First-principles data

[RPBE] LiTaO3 (R3c), LiNbO3-type structure, in shear on (11-20) along [1-100], other stresses relaxed (remark: the same calculation in r2SCAN missed its lab check; in r2SCAN an instability sets in before the peak): ideal shear strength τ_max (first peak of true stress vs. strain) = 6.87 GPa